According to hybrid DFT (HSE06), a (101) film of Ta3WMn2 (about 12 Å thick ({310} on the underlying cubic axes)) (remark: doubtful: the result may owe much to the strain of another method's geometry) has a work function Φ of 4.16 eV.
According to MACE-MPA-0 (machine-learned potential), PtCo5Rh2Ru2 (C2/m, no. 12) has a K_0 of 235 GPa.